the reaction Mo(C6H6)2(g) + 6 CH3CH(CH3)OH(g) → Mo(s) + 6 CH3C(CH3)O(g) + 6 C2H4(g)
functional: RPBE//rev-vdW-DF2
remark: this method missed its lab check, putting depositions too far uphill
electronic energy of reaction: 2.24 eV
Gibbs free energy of reaction at 200 °C and 1 bar partial pressure of each gas: -3.14 eV
Gibbs free energy of reaction at 300 °C and 1 bar partial pressure of each gas: -4.13 eV
Gibbs free energy of reaction at 400 °C and 1 bar partial pressure of each gas: -5.10 eV

Ru(s) formation from Ru(CH2CHCHCH2)(CO)3(g) and 11 H2O(g) with 7 CO2(g) and 14 H2(g) as by-products
functional: r2SCAN+rVV10//rev-vdW-DF2
remark: this method missed its lab check, putting depositions too far uphill
electronic energy of reaction: 4.74 eV
Gibbs free energy of reaction at 200 °C and 1 bar partial pressure of each gas: -2.06 eV
Gibbs free energy of reaction at 300 °C and 1 bar partial pressure of each gas: -2.98 eV
Gibbs free energy of reaction at 400 °C and 1 bar partial pressure of each gas: -3.92 eV

reaction Rh(acac)(cod)(g) + 41/6 Zn(C2H5)2(g) → Rh(s) + 41/6 Zn(g) + CH2CO(g) + 56/3 C2H4(g) + CO(g) + 16/3 H2(g), acac: acetylacetonate, cod: 1,5-cyclooctadiene
functional: r2SCAN+rVV10//rev-vdW-DF2
remark: this method missed its lab check, putting depositions too far uphill
electronic energy of reaction: 23.64 eV
Gibbs free energy of reaction at 200 °C and 1 bar partial pressure of each gas: 5.20 eV
Gibbs free energy of reaction at 300 °C and 1 bar partial pressure of each gas: 1.81 eV
Gibbs free energy of reaction at 400 °C and 1 bar partial pressure of each gas: -1.55 eV

reaction IrCl(CO)3(g) + 1/4 [AlH(CH3)2]2(g) → Ir(s) + 1/2 Al(CH3)Cl2(g) + 3 CO(g) + 1/2 CH4(g)
functional: r2SCAN+rVV10//rev-vdW-DF2
remark: this method missed its lab check, putting depositions too far uphill
electronic energy of reaction: 0.71 eV
Gibbs free energy of reaction at 200 °C and 1 bar partial pressure of each gas: -1.18 eV
Gibbs free energy of reaction at 300 °C and 1 bar partial pressure of each gas: -1.55 eV
Gibbs free energy of reaction at 400 °C and 1 bar partial pressure of each gas: -1.91 eV